Calculated properties

Q: What does rev-vdW-DF2 give for a neutral Br vacancy (site 1 of 2) in PbBr2 (P63mc) (24-atom cell) (remark: doubtful: the moment doesn't fit the electron count, so bands are partly filled on this k-mesh)?
A: The total spin magnetic moment of the cell is 0.780 μB and the largest on-site spin moment is 0.074 μB.

Q: What does GGA-PBE give for the (10-10) surface of LiAuSn (P63/mmc) (12.3 Å film)?
A: The electronic DOS in a window of about ±0.2 eV centered on the Fermi energy is 0.323 states/eV per atom.

Task: estimate the WC result for a two-dimensional crystal of Bi<sub>2</sub>Sb<sub>2</sub>Se<sub>3</sub>Te<sub>3</sub> (remark: doubtful).
Answer: E<sub>vac</sub> − E<sub>VBM</sub> 5.62 eV

Task: estimate the r²SCAN result for GeSiO<sub>4</sub> (Cmmm, #65).
Answer: lattice parameter along the a axis 6.045 Å, lattice parameter b 6.111 Å, c 2.770 Å, theoretical density 5.346 g cm⁻³, mean nearest-neighbour distance 1.803 Å and shortest nearest-neighbor distance 1.792 Å